First-principles data

Formula & Symmetry & Theory & Result \\
\hline
monoclinic C5H8AgBrN2 & C2/c, #15 & r²SCAN+SOC & spin splitting ΔE_VB 0.00 meV; VB spin-splitting coefficient α 0.00 eV Å; conduction-band spin splitting 0.00 meV; spin-splitting strength α in the conduction band 0.00 eV Å \\
tetragonal BaPaPO2 & P4mm, #99 & r²SCAN+SOC & spin splitting ΔE_VB 0.00 meV; VB spin-splitting coefficient α 0.07 eV Å; conduction-band spin splitting 150 meV \\
orthorhombic In3(BF4)F2 & Cmcm, #63 & r²SCAN+SOC & spin splitting ΔE_VB 0.00 meV; VB spin-splitting coefficient α 0.00 eV Å; conduction-band spin splitting 0.00 meV; spin-splitting strength α in the conduction band 0.00 eV Å \\
rhombohedral lead actinium iodide (PbAc2I2) & R-3m, #166 & r²SCAN+SOC & spin splitting ΔE_VB 0.00 meV; VB spin-splitting coefficient α 0.00 eV Å; conduction-band spin splitting 0.00 meV; spin-splitting strength α in the conduction band 0.00 eV Å \\
monoclinic lithium vanadium fluoride (LiVF6) & C2/m, #12 & r²SCAN+SOC & spin splitting ΔE_VB 0.00 meV; VB spin-splitting coefficient α 0.00 eV Å; conduction-band spin splitting 0.00 meV; spin-splitting strength α in the conduction band 0.00 eV Å \\
B8O & C2/m & r²SCAN+SOC & spin splitting ΔE_VB 0.00 meV; VB spin-splitting coefficient α 0.00 eV Å; conduction-band spin splitting 0.00 meV; spin-splitting strength α in the conduction band 0.00 eV Å \\
triclinic C16H19ClFN & P-1, #2 & r²SCAN+SOC & spin splitting ΔE_VB 0.00 meV; VB spin-splitting coefficient α 0.00 eV Å; conduction-band spin splitting 0.00 meV; spin-splitting strength α in the conduction band 0.00 eV Å \\
tetragonal Sc2VO4(AsO4) & I-4m2, #119 & r²SCAN+SOC & spin splitting ΔE_VB 0.00 meV; conduction-band spin splitting 0.00 meV \\
monoclinic RbOH & P21/m, #11 & r²SCAN+SOC & spin splitting ΔE_VB 0.00 meV; VB spin-splitting coefficient α 0.00 eV Å; conduction-band spin splitting 0.00 meV; spin-splitting strength α in the conduction band 0.00 eV Å \\
rhombohedral Li4Y3SbSe8 & R-3m, #166 & r²SCAN+SOC & spin splitting ΔE_VB 0.00 meV; VB spin-splitting coefficient α 0.00 eV Å; conduction-band spin splitting 0.00 meV; spin-splitting strength α in the conduction band 0.00 eV Å \\
triclinic C28H10F10 & P-1, #2 & r²SCAN+SOC & spin splitting ΔE_VB 0.00 meV; VB spin-splitting coefficient α 0.00 eV Å; conduction-band spin splitting 0.00 meV; spin-splitting strength α in the conduction band 0.00 eV Å \\
alpha-B2O3 & P3121 & r²SCAN+SOC & spin splitting ΔE_VB 7 meV; conduction-band spin splitting 0.00 meV \\